Simulation summary

[r²SCAN] m-hafnium oxide, Mg interstitial defect (Mg_i), charge +2: smallest eigenvalue of the on-site force-constant matrix of Mg = 6.1 eV/Å², on-site force constant of Mg along the intermediate principal axis = 19.9 eV/Å², largest eigenvalue of the on-site force-constant matrix of Mg = 28.6 eV/Å²